crystal & symmetry & system & method & remark & result \\
\hline
amorphous 1:2:1 indium-gallium-zinc oxide & - & O atom (bonded to 1 In, 1 Ga and 2 Zn; 2.81 Å from the defect) at an O vacancy holding one H (charge +1; as H on metal; the missing O was bonded to 2 In and 1 Ga; nearest metals Ga at 1.9 Å, In at 2.3 Å, In at 2.3 Å, Zn at 3.0 Å and In at 3.7 Å) & LAK on r²SCAN geometries & such values missed their lab check; a learned potential made the glass & electric quadrupole coupling constant C_Q of the O-17 nucleus 3.86 MHz \\
individual Sn adatom on the TiN(111) slab whose next-layer N sites are saturated with adsorbed NH & - & - & rev-vdW-DF2 & the same calculation in r2SCAN+rVV10 missed its lab check on barriers; an idealized termination & Ed (hopping, easiest direction) 0.495 eV \\
the reaction Mo((CH3)3CN)2(N(CH3)2)2* → Mo(CH3C(CH2)(CH3)N)((CH3)3CN)(N(CH3)2)2* + H* on Mo(321) precovered with 5.4 CH3 per nm² & - & 1.67 nm² cell & r²SCAN+rVV10//rev-vdW-DF2 & the same calculation in rev-vdW-DF2 missed its lab check on clean surfaces' barriers; the layer rearranges into a higher form than its reference, and a lower one may exist; an adsorbed state may be short-lived; the search may have missed a lower arrangement of the layer & activation energy (Ea) relative to the adsorbed reactant state 0.55 eV \\
monoclinic hafnium oxide & - & pair made of the hydrogen interstitial and a tungsten-on-hafnium substitution (Hᵢ–W_Hf), net spin moment: 2 μB for charge -1, 1 μB for charge -2, metastable defect configuration for charge -2 & DD-r²SCAN & such values missed their lab check & E_abs for electron photoemission to the conduction band from q = -2 (vertical) 1.74 eV \\
the aqueous cleavage of the Si-O bond of Si(NH2)2(OH)-OSiH3 (a cluster model of silicon oxynitride) by water & - & 3 further explicit waters, in pure water, a second alternative to the lowest path found, associative path & LC-ωPBE-D3(BJ)/SMD//B3LYP-D4 & this method missed its lab check & Gibbs energy of activation at 25 °C taken as the largest increase from the reactants or any preceding minimum 72.0 kJ/mol \\
pristine (001) surface of β-Mo₂N & - & ordered monolayer of the amine C8H19N (R-NH2 → RNH2*, R = octyl), 2-molecule cell, 3.69 molecules/nm² & optB88-vdW on rev-vdW-DF2 geometries & this kind of calculation missed its lab check; r2SCAN+rVV10's magnetism here may be an artefact; such changes were mostly too negative; noisy by about 0.05 eV & work function change upon coating -2.13 eV \\
beta-silicon nitride & P6₃/m, No. 176 & potassium-on-silicon substitution (K_Si) & DFT-HSE06 & the host's gap may be too narrow & charge-state transition level (+1/0) referenced to the VBM 0.67 eV; charge-state transition level (+1/0) under the CBM 5.10 eV; charge-state transition level (0/−1) referenced to the VBM 1.22 eV; charge-state transition level (0/−1) under the CBM 4.55 eV; charge-state transition level (−1/−2) referenced to the VBM 1.67 eV; charge-state transition level (−1/−2) under the CBM 4.09 eV \\
SiH2(NEt2)2 adsorbed on W(110), with half a layer of O in threefold hollows (2×1) & - & undissociated, 0.59 molecules/nm² & vdW-DF2 & at best metastable, as a reacted form is lower in r2SCAN+rVV10 & shortest adsorbate–surface Si–W distance 2.72 angstrom \\
bare Re(0001) & - & ordered monolayer of the amine C10H6F17N (R-NH2 → RNH2*, R = 1H,1H,2H,2H-perfluorodecyl), 3.81 molecules per nm², 1 per cell & BEEF-vdW on rev-vdW-DF2 geometries & this kind of calculation missed its lab check; such changes were mostly too negative & work function change upon coating -1.37 eV \\
α-quartz silica & - & pair made of a zirconium-on-silicon substitution and an aluminum-on-silicon substitution (Zr_Si–Al_Si), charge 0, C1 symmetry, atom: the defect's Al, with 4 O as neighbours & DFT-r2SCAN & - & largest principal self-force constant with all other atoms frozen 38.2 eV/Å²; intermediate principal value of the onsite force-constant tensor Φii (all other atoms clamped) 28.8 eV/Å²; on-site force constant along the softest direction (all other atoms fixed) 14.8 eV/Å² \\
amorphous In-Zn oxide (In:Zn = 1:2) & - & O atom (neighbours Zn at 1.96 Å (which has 4 O), Zn at 1.99 Å (4 O), In at 2.17 Å (6 O), In at 2.21 Å (5 O); 2.61 Å from the defect) at interstitial H (charge -1; as H on metal; nearest metals Zn at 1.8 Å, In at 2.0 Å, Zn at 2.8 Å, Zn at 3.0 Å and In at 3.0 Å) & LAK on r²SCAN geometries & such values missed their lab check; a learned potential made the glass; usually not the lowest form at this charge; the sign means little, as η is near 1 & electric quadrupole coupling constant C_Q of the O-17 nucleus 1.54 MHz; quadrupolar asymmetry 0.83 \\
the gas-phase reaction Ir(iPr-amd)(CO)2 + NH3 → Ir(NH2)(CO)2 + HiPr-amd & - & iPr-amd: N,N'-diisopropylacetamidinato & transition-state theory on PBE0-D3(BJ) & not checked against measurements; the saddle lies below the separated products; the barrier from the reactants' complex may be much higher & log10 of the rate per molecule in s⁻¹ at a co-reactant partial pressure of 100 Pa and 300 °C -2.6; log10 of the rate per molecule in s⁻¹ at a co-reactant partial pressure of 100 Pa and 400 °C -0.8 \\